According to r2SCAN ΔSCF, S on P's site next to a vacancy of Ga in zinc-blende GaP (F-43m) (charge -2, atom: P with 3 Ga at 2.31 to 2.32 Å, 2.1 Å from the defect) (remark: such values missed their lab check, which had only other elements; one k-point can split like atoms by about 0.3 eV) has a P 2p XPS chemical shift relative to the defect-free host of -1.41 eV, an initial-state term of ΔE_B(P 2p) (defective minus perfect crystal) of -1.42 eV and a final-state contribution to the P 2p core-level shift relative to the perfect crystal of 0.01 eV.